When atomic H adsorbed on Ru(0001) precovered with 1.9 chd per nm² (1.59 nm² cell, chd: 1,3-cyclohexadiene) is calculated with rev-vdW-DF2, the shortest adsorbate-to-substrate H–Ru bond distance is 1.90 Å.